According to r²SCAN+rVV10, a surface Co atom (bonded to 7 Si, and to C of the adsorbate; 0.4 Å below the adsorbate-free surface's top heavy atom) beside reacted acetic acid (split into C2H3O (on Co and Si) and OH (on Si)) on clean CoSi2(111) with the surface stacking sequence Si/Co/Si (areal coverage of 0.91 per square nanometer) (remark: other products may be lower) has a smallest bonded Co–Si distance of 2.26 angstrom, a length of the longest cobalt–silicon bond of 2.44 angstrom and a Co–C(ads) bond length of 1.87 angstrom.